Computed values

the surface reaction CH3CH2OH(ads) + Cl(ads) → CH3CH2O(ads) + HCl(ads) on Ru(0001) was studied in harmonic transition-state theory on optB88-vdW//rev-vdW-DF2 (remark: the same calculation in rev-vdW-DF2 missed its lab check on barriers), where its log10 of the forward rate constant in s⁻¹ (200 °C, per site at unit coverages) equals -3.3, its log10 of the forward rate constant in s⁻¹ (300 °C, per site at unit coverages) equals -0.3, its log10 of the forward rate constant in s⁻¹ (400 °C, per site at unit coverages) equals 1.9 and its log10 of the backward rate constant in s⁻¹ (300 °C, per site at unit coverages) equals 8.5.

the loss of one Cl atom from adsorbed MoCl4 to the Mo(110) surface, leaving MoCl3* and Cl*, at a hydrogen precoverage of 10.7 atoms per nm² (lateral cell area: 1.12 nm²) was studied in harmonic transition-state theory on optB88-vdW//rev-vdW-DF2 (remark: the same calculation in rev-vdW-DF2 missed its lab check on clean surfaces' barriers; it may split as it lands; may be too fast, as any rise to the separated fragments isn't counted), where its log10 of the forward rate constant in s⁻¹ (200 °C) equals 9.6, its log10 of the forward rate constant in s⁻¹ (300 °C) equals 10.1 and its log10 of the forward rate constant in s⁻¹ (400 °C) equals 10.5.

the reaction H2O* → OH* + H* on Si-terminated C49-TiSi2(021) (axes a < c < b) was studied in harmonic transition-state theory on RPBE//rev-vdW-DF2 (remark: the surface itself rearranges), where its log10 of the forward rate constant in s⁻¹ (200 °C) equals 9.0, its log10 of the forward rate constant in s⁻¹ (300 °C) equals 9.5, its log10 of the forward rate constant in s⁻¹ (400 °C) equals 9.8, its log10 of the backward rate constant in s⁻¹ (300 °C, per site at unit coverages) equals -0.6 and its log10 of the reaction probability per collision from the gas (300 °C) equals -6.2.

Within harmonic transition-state theory on optB88-vdW//rev-vdW-DF2, the reaction Ir(acac)(CO)2* → Ir(CO)2* + acac* on Ir(211) (acac: acetylacetonate) (remark: the same calculation in rev-vdW-DF2 missed its lab check on barriers; the barrier may be too low, as DFT didn't follow the whole path) is found to have a log10 of the forward rate constant in s⁻¹ (200 °C) of 12.6, a log10 of the forward rate constant in s⁻¹ (300 °C) of 12.7, a log10 of the forward rate constant in s⁻¹ (400 °C) of 12.7, a log10 of the backward rate constant in s⁻¹ (300 °C, per site at unit coverages) of 7.3 and a log10 of the reaction probability per collision from the gas (300 °C) of 0.0.

Within harmonic transition-state theory on optB88-vdW//rev-vdW-DF2, the elementary step cyclo[CCHCH2CHCHCHCHCH]* → cyclo[CCCH2CHCHCHCHCH]* + H* over Si-terminated IrSi(011) (lattice parameters b < a < c) (remark: the same calculation in rev-vdW-DF2 missed its lab check on barriers) is found to have a log10 of the forward rate constant in s⁻¹ (200 °C) of 6.8, a log10 of the forward rate constant in s⁻¹ (300 °C) of 8.2, a log10 of the forward rate constant in s⁻¹ (400 °C) of 9.2 and a log10 of the backward rate constant in s⁻¹ (300 °C, per site at unit coverages) of 5.9.

Within harmonic transition-state theory on optB88-vdW//rev-vdW-DF2, Mo((CH3)3CNH2)(NH2)(ad) → Mo(NH2)(ad) + (CH3)3CNH2(ad) (β-Mo2N(001) slab, Mo/N termination) (remark: the same calculation in rev-vdW-DF2 missed its lab check on barriers; an earlier saddle may be higher) is found to have a log10 of the forward rate constant in s⁻¹ (200 °C) of 3.5, a log10 of the forward rate constant in s⁻¹ (300 °C) of 5.2, a log10 of the forward rate constant in s⁻¹ (400 °C) of 6.4 and a log10 of the backward rate constant in s⁻¹ (300 °C, per site at unit coverages) of 6.0.

Within harmonic transition-state theory on rev-vdW-DF2, CH2C(O)CHNCH2O(ads) → CH2C(O)CHNCHO(ads) + H(ads) on the Cu(111) surface (remark: this method missed its lab check on barriers) is found to have a log10 of the forward rate constant in s⁻¹ (200 °C) of 4.5, a log10 of the forward rate constant in s⁻¹ (300 °C) of 6.0, a log10 of the forward rate constant in s⁻¹ (400 °C) of 7.0 and a log10 of the backward rate constant in s⁻¹ (300 °C, per site at unit coverages) of 4.3.

Within harmonic transition-state theory on RPBE//rev-vdW-DF2, the reaction TiNBr* → TiBr* + N* on N/Ti-terminated TiN(100) (remark: the saddle has no imaginary mode on a rigid slab) is found to have a log10 of the forward rate constant in s⁻¹ (200 °C) of -22.7, a log10 of the forward rate constant in s⁻¹ (300 °C) of -16.6, a log10 of the forward rate constant in s⁻¹ (400 °C) of -12.4 and a log10 of the backward rate constant in s⁻¹ (300 °C, per site at unit coverages) of 10.5.

the reaction RuCl2(CO)3* + Si* → RuCl(CO)3* + SiCl* on Ru/Si-terminated CsCl-type RuSi(110) was studied in harmonic transition-state theory on optB88-vdW//rev-vdW-DF2 (remark: the same calculation in rev-vdW-DF2 missed its lab check on barriers), where its log10 of the forward rate constant in s⁻¹ (200 °C, per site at unit coverages) equals 8.9, its log10 of the forward rate constant in s⁻¹ (300 °C, per site at unit coverages) equals 9.5, its log10 of the forward rate constant in s⁻¹ (400 °C, per site at unit coverages) equals 10.0 and its log10 of the backward rate constant in s⁻¹ (300 °C, per site at unit coverages) equals 2.2.

Within harmonic transition-state theory on rev-vdW-DF2, the MoSi2(112) surface reaction MoO2Cl2* → MoO2Cl* + Cl* (tetragonal structure, Si-terminated slab, 8.1 at./nm² of preadsorbed Cl) (lateral cell area: 1.24 nm²) (remark: this method missed its lab check on clean surfaces' barriers; the surface itself rearranges; the layer rearranges into a higher form than its reference, and a lower one may exist; it may split as it lands; the layer has a lower arrangement that the search missed; may include a further rebuilding of the surface; no saddle was found on the path; may be too fast, as any rise to the separated fragments isn't counted) is found to have a log10 of the forward rate constant in s⁻¹ (200 °C) of 8.7, a log10 of the forward rate constant in s⁻¹ (300 °C) of 9.6 and a log10 of the forward rate constant in s⁻¹ (400 °C) of 10.3.

Within harmonic transition-state theory on rev-vdW-DF2, the reaction Zn(C2H5)(hfac)* → Zn(hfac)* + C2H5* on Rh(111) (hfac: hexafluoroacetylacetonate) (remark: this method missed its lab check on barriers) is found to have a log10 of the forward rate constant in s⁻¹ (200 °C) of 11.3, a log10 of the forward rate constant in s⁻¹ (300 °C) of 11.5, a log10 of the forward rate constant in s⁻¹ (400 °C) of 11.7, a log10 of the backward rate constant in s⁻¹ (300 °C, per site at unit coverages) of 10.7 and a log10 of the reaction probability per collision from the gas (300 °C) of 0.0.

the reaction CH2OH* → CHOH* + H* on Si-terminated tetragonal WSi2(112) was studied in harmonic transition-state theory on optB88-vdW//rev-vdW-DF2 (remark: the same calculation in rev-vdW-DF2 missed its lab check on barriers), where its log10 of the forward rate constant in s⁻¹ (200 °C) equals -3.1, its log10 of the forward rate constant in s⁻¹ (300 °C) equals -0.4 and its log10 of the forward rate constant in s⁻¹ (400 °C) equals 1.6.

Within harmonic transition-state theory on rev-vdW-DF2, the reaction Ti(C2H5)(CH3)Cl2* → Ti(C2H4)(CH3)Cl2* + H* on Al-terminated Al3Ti(110) (remark: this method missed its lab check on barriers; further bonds break past the saddle) is found to have a log10 of the forward rate constant in s⁻¹ (200 °C) of 2.8, a log10 of the forward rate constant in s⁻¹ (300 °C) of 4.6, a log10 of the forward rate constant in s⁻¹ (400 °C) of 5.9 and a log10 of the backward rate constant in s⁻¹ (300 °C, per site at unit coverages) of 7.0.

the reaction Al(N(CH3)2)2(Cp)* → Al(N(CH3)2)(Cp)* + N(CH3)2* on Al/Ni-terminated NiAl(110) was studied in harmonic transition-state theory on optB88-vdW//rev-vdW-DF2 (remark: the same calculation in rev-vdW-DF2 missed its lab check on barriers), where its log10 of the forward rate constant in s⁻¹ (200 °C) equals 6.3, its log10 of the forward rate constant in s⁻¹ (300 °C) equals 7.6, its log10 of the forward rate constant in s⁻¹ (400 °C) equals 8.5, its log10 of the backward rate constant in s⁻¹ (300 °C, per site at unit coverages) equals 7.9 and its log10 of the reaction probability per collision from the gas (300 °C) equals 0.0.

the decomposition of chemisorbed or physisorbed CH3CH2CH2C to surface-bound CH3CH2CHC and H on Al/Ir-terminated IrAl(110) was studied in harmonic transition-state theory on rev-vdW-DF2 (remark: this method missed its lab check on barriers), where its log10 of the forward rate constant in s⁻¹ (200 °C) equals 6.4, its log10 of the forward rate constant in s⁻¹ (300 °C) equals 7.5, its log10 of the forward rate constant in s⁻¹ (400 °C) equals 8.2 and its log10 of the backward rate constant in s⁻¹ (300 °C, per site at unit coverages) equals 4.8.